Simulation summary

Q: What does r2SCAN+rVV10 with HSE06 band edges give for a BAs(110) [F-43m]/CdF2(111) [Fm-3m] junction?
A: The valence band offset of the film with respect to the substrate is 4.69 eV and the conduction band offset of the film with respect to the substrate is 1.22 eV.

Q: What does HSE06 + SOC give for the InxGa1−xAs (x = 0.125)/Al0.75Ga0.25As0.875Sb0.125 heterojunction, strained to GaAs (001)?
A: The conduction band offset of the second layer with respect to the first layer is 0.324 eV, the valence band offset of the first layer with respect to the second layer is 0.215 eV, the theoretical energy gap of the first layer is 1.09 eV and the theoretical energy gap of the second layer is 1.63 eV.

Task: estimate the r2SCAN+rVV10 with HSE06 band edges result for a SrS2(100) [I4/mcm]/Si(100) [Fd-3m] junction, fit 2.
Answer: valence band offset of the film with respect to the substrate -0.254 eV and conduction band offset of the film with respect to the substrate 1.01 eV

Task: estimate the r2SCAN+rVV10 result for Mo3Al2C(100) [P4132] on TaN(100) [Fm-3m].
Answer: work of separation 3.70 J/m2, shortest interatomic distance across the interface 2.03 angstrom and ΔΦ (film relative to the substrate) 1.16 eV

Q: What does r2SCAN+rVV10 with HSE06 band edges give for P212121 BaSiO3(001) on I-42m Cu2ZnSiTe4(110)?
A: The valence band offset of the film with respect to the substrate is -2.47 eV and the conduction band offset of the film with respect to the substrate is 3.11 eV.

Q: What does r2SCAN+rVV10 with HSE06 band edges give for Nb5Se4(100) [I4/m]/HgF2(111) [Fm-3m] (remark: this method failed a lab check: a barrier's change between two metals on one substrate)?
A: The n-SBH is -0.271 eV and the p-SBH is 2.76 eV.

Task: estimate the r2SCAN+rVV10 result for PdTe2(0001) [P-3m1] on Cu(111) [Fm-3m], fit 2.
Answer: work of separation 1.69 J/m2, shortest interatomic distance across the interface 2.49 angstrom and ΔΦ (film relative to the substrate) -0.0665 eV

Q: What does r2SCAN+rVV10 with HSE06 band edges give for a ScAlN2(100) [Pmc21] [wurtzite (11-20)]/CsCuO(110) [Cmcm] junction?
A: The valence band offset of the film with respect to the substrate is -0.654 eV and the conduction band offset of the film with respect to the substrate is 1.37 eV.

Q: What does DFT (r2SCAN) give for a NiGa/ZnSe(001) Schottky contact?
A: The γ_int is 0.964 J/m2.

Q: What does r2SCAN+rVV10 with HSE06 band edges give for a SnSe(010) [Cmcm]/Na2Te(111) [Fm-3m] junction?
A: The valence band offset of the film with respect to the substrate is 0.634 eV and the conduction band offset of the film with respect to the substrate is -1.60 eV.

Task: estimate the r2SCAN+rVV10 with HSE06 band edges result for Cmcm TaB(111) on Ia-3 Gd2O3(110) (remark: this method failed a lab check: a barrier's change between two metals on one substrate; 4f levels left out).
Answer: n-SBH 1.37 eV and p-SBH 4.02 eV

Q: What does r2SCAN with HSE06 band edges give for ZrGe2 on AlGaAs2(001) (remark: this method failed a lab check: a barrier's change between two contacts on one III–V crystal; this method failed a lab check: a barrier's change between two nitrides or other such compounds on Si or Ge)?
A: The n-SBH is 1.01 eV and the p-SBH is 0.731 eV.

Q: What does r2SCAN+rVV10 give for PbBr2(001) [Pnma] on SiO2(10-10) [P3221]?
A: The shortest interatomic distance across the interface is 2.18 angstrom.

Q: What does r2SCAN+rVV10 give for HgCdTe2(112) [P-4m2] [zincblende (110)] on CaSc2O4(001) [Pnma], fit 2?
A: The work of separation is 0.618 J/m2, the shortest interatomic distance across the interface is 2.20 angstrom and the interfacial dipole energy is 0.533 eV.

Task: estimate the HSE06 + SOC result for the InAs/Zn0.5Cd0.5S0.125Se0.4375Te0.4375 heterojunction, strained to InAs (110) (remark: this method failed a lab check: barrier for electrons).
Answer: conduction band offset of the second layer with respect to the first layer 0.639 eV

Q: What does r2SCAN+rVV10 with HSE06 band edges give for a ZnS(110) [F-43m]/RuAs2(001) [Pnnm] junction, fit 2?
A: The valence band offset of the film with respect to the substrate is -1.15 eV and the conduction band offset of the film with respect to the substrate is 1.26 eV.